First-principles data

Crystal & Space group & Method & Remark & Total energy with respect to the Pbcm structure [meV per atom] \\
\hline
TlF & Cmcm & DFT-HSE06 & doubtful: it includes the strain energy of another functional's geometry & 5.850 \\